Computed values

[PET-OMat-S (machine-learned potential)] BaPtZn (space group P6_3/mmc, No. 194), -1% strain applied along the [11-20] axis: energy relative to the unstrained cell = 0.301 meV/atom, uniaxial stress, positive in tension = -0.362 GPa
[DFT (PBEsol)] LaPtSn (space group P-6m2, No. 187), -2.4% (11-20) biaxial strain (remark: doubtful): energy relative to the unstrained cell = 8.806 meV/atom
[HSE06 hybrid DFT] O4PtRu (space group Cmmm, No. 65), +2.4% (001) biaxial strain, out-of-plane dimension fixed: energy relative to the unstrained cell = 21.59 meV/atom, mean in-plane stress, positive in tension = 13.10 GPa
[PET-OMat-S (machine-learned potential)] Cd2Hg2Se5Zn (space group R3m, No. 160), +1.2% (10-10) biaxial strain: energy relative to the unstrained cell = 1.852 meV/atom, mean in-plane stress, positive in tension = 0.837 GPa
[SevenNet-0+D3(BJ) (machine-learned potential)] Al2Bi3GaH3Rb3 (space group R3, No. 146), uniaxially strained by +3% along [1-100], zero transverse strain: energy relative to the unstrained cell = 3.003 meV/atom, uniaxial stress, positive in tension = 1.121 GPa
[DFT (PBEsol)] Al4InP4Sb (space group R3m, No. 160), +3% strain applied along the [11-20] axis: energy relative to the unstrained cell = 6.285 meV/atom, uniaxial stress, positive in tension = 2.861 GPa
[r2SCAN meta-GGA] Ruddlesden-Popper Ba2O4Sn (space group I4/mmm, No. 139), +2% strain applied along the [110] axis: energy relative to the unstrained cell = 3.193 meV/atom, uniaxial stress, positive in tension = 3.071 GPa
[PET-MAD-S 1.6 (machine-learned potential)] Sr2Au (space group Pnnm), -1.2% biaxial strain in the (010) plane: energy relative to the unstrained cell = 1.148 meV/atom, mean in-plane stress, positive in tension = -0.365 GPa
[r2SCAN meta-GGA] β-cristobalite O2Si (space group I-42d, No. 122), -1% strain applied along the [110] axis: energy relative to the unstrained cell = 0.451 meV/atom, uniaxial stress, positive in tension = -0.500 GPa
[SevenNet-0 (machine-learned potential)] YSi2 (space group P6/mmm), +1.2% uniaxial strain along [1-100]: energy relative to the unstrained cell = -0.161 meV/atom, uniaxial stress, positive in tension = -0.205 GPa
[DFT (PBEsol)] K2TlTaSe4 (space group I-42m), -3.6% biaxial strain in the (001) plane: energy relative to the unstrained cell = 11.36 meV/atom, mean in-plane stress, positive in tension = -1.767 GPa
[DFT (PBEsol)] monoclinic Ag2CO3, applied [001]–[010] shear of +0.75%: energy relative to the unstrained cell = 0.053 meV/atom, shear stress = 0.181 GPa
[PET-OMAD-S (machine-learned potential)] AlB5N6 (space group P3m1), +2.25% biaxial strain in the (0001) plane: energy relative to the unstrained cell = 16.72 meV/atom, mean in-plane stress, positive in tension = 17.18 GPa
[DFT (PBEsol)] Pb6SSe5 (space group C2/m, No. 12), -1% (100) biaxial strain: energy relative to the unstrained cell = 1.313 meV/atom, mean in-plane stress, positive in tension = -0.685 GPa
[DFT (PBEsol)] MoO8V2 (space group Cmm2, No. 35), +2% strain applied along the [100] axis: energy relative to the unstrained cell = 3.623 meV/atom, uniaxial stress, positive in tension = 4.639 GPa
[DFT (PBEsol)] clausthalite (PbSe), applied [001]–[110] shear of +5.4%: energy relative to the unstrained cell = 4.527 meV/atom, shear stress = 0.947 GPa
[SevenNet-0 (machine-learned potential)] C2GeSc6Si (space group Fm-3m, No. 225), -0.8% (001) biaxial strain: energy relative to the unstrained cell = 1.431 meV/atom, mean in-plane stress, positive in tension = -1.714 GPa
[SevenNet-l3i5 (machine-learned potential)] antiperovskite Co4N, +0.8% (001) biaxial strain: energy relative to the unstrained cell = 0.888 meV/atom, mean in-plane stress, positive in tension = 1.732 GPa
[MACE-MPA-0 (machine-learned potential)] Al2PSb (space group Pmc2_1, No. 26), uniaxially strained by +2.4% along [001], zero transverse strain: energy relative to the unstrained cell = 6.135 meV/atom, uniaxial stress, positive in tension = 3.213 GPa
[PET-OMat-S (machine-learned potential)] BaCaMgTe3 (space group Cmcm, No. 63), +1.5% (100) biaxial strain: energy relative to the unstrained cell = 1.811 meV/atom, mean in-plane stress, positive in tension = 0.530 GPa
[DFT (PBEsol)] wurtzite CdS (space group P6_3mc, No. 186), +1.5% (11-20) biaxial strain, out-of-plane dimension fixed: energy relative to the unstrained cell = 4.482 meV/atom, mean in-plane stress, positive in tension = 1.909 GPa
[HSEsol] FeHf2Mn3 (space group R-3m, No. 166), +2% strain applied along the [0001] axis (remark: doubtful): energy relative to the unstrained cell = 4.727 meV/atom, uniaxial stress, positive in tension = 4.328 GPa
[DFT (PBEsol)] Mg5SSeTe3 (space group R3m), +1.6% uniaxial strain along [0001]: energy relative to the unstrained cell = 1.236 meV/atom, uniaxial stress, positive in tension = 0.851 GPa
[DFT (PBEsol)] Mg3CdTe4 (space group P-43m), -1.5% uniaxial strain along [111]: energy relative to the unstrained cell = 1.064 meV/atom, uniaxial stress, positive in tension = -0.653 GPa